Calculated properties

Q: What does hybrid DFT (HSE06) give for a (110)-oriented tetragonal RhPdZnGa surface in P4mm (8.6 Å thick)?
A: The theoretical VBM–CBM gap is 0.00 eV.

Q: What does hybrid DFT (HSE06) give for Va_{Hg}^{×} in tetragonal CdHgSe2 in I-42d (32 atoms per supercell, pure elements as reference) (remark: doubtful: it includes the strain energy of another functional's geometry)?
A: The formation energy E_f is 3.29 eV.

Task: estimate the DFT (LDA) result for a (11-20)-oriented rhombohedral AgCrTe2 surface in R-3m (7.9 Å thick).
Answer: net spin moment 0.76 μ_B/atom

Q: What does DFT (PBEsol) give for monoclinic Ag3SnSb in P21/m?
A: The volume per atom is 20.8 Å³ per atom.

Task: estimate the DFT (PBEsol) result for I substituting for Br (site 1 of 2) in CsYIn2Br6 in R3 (1 in 18).
Answer: lattice parameter along the a axis 8.140 Å, cell parameter along the c axis 21.15 Å, avg. dopant–NN distance 3.022 Å and volume change per atom 1.134 %

Q: What does PET-OMAD-S (machine-learned potential) give for Pd_{Se}^{×} in 1T-PdSe2 (supercell size: 27 atoms, chemical potential limit: Se-rich) (remark: doubtful: it includes the strain energy of another functional's geometry)?
A: The formation energy E_f is 1.72 eV.

Task: estimate the DFT (PBEsol) result for a (100)-oriented tetragonal Cs2HgSnTe4 surface in I-42m (9.0 Å thick).
Answer: surface formation energy 0.17 J/m^2

Task: estimate the N12 result for cubic Ba4O3 in P-43m.
Answer: polycrystalline longitudinal sound velocity 3.250 km s⁻¹, S-wave velocity of the polycrystalline material 1.508 km s⁻¹ and θD from the mean sound velocity 160.9 K

Q: What does MGGAC give for monoclinic As2Te2S in C2/m?
A: The theoretical VBM–CBM gap is 0.51 eV.

Task: estimate the hybrid DFT (HSE06) result for Ge_{N} (site 3 of 4) in triclinic In3N2P in P1 (sublattice concentration 1/8) (remark: doubtful: it includes the strain energy of another functional's geometry).
Answer: energy of substitution 0.98 eV

Task: estimate the DFT (PBEsol) result for monoclinic Ga6P5Sb in Cm.
Answer: hole conductivity effective mass (directional harmonic mean) 0.185 m_e, arithmetic mean of the Voigt and Reuss shear moduli 46.80 GPa, E_Hill 115.4 GPa, Poisson's ratio from the Hill-averaged bulk and shear moduli 0.233 and Vickers hardness (empirical model) 7.067 GPa

Q: What does hybrid DFT (HSE06) give for Va_{Si}^{×} in orthorhombic V4C2Si in Cmcm (42 atoms per supercell, pure elements as reference) (remark: doubtful: it includes the strain energy of another functional's geometry)?
A: The formation energy E_f is 2.33 eV.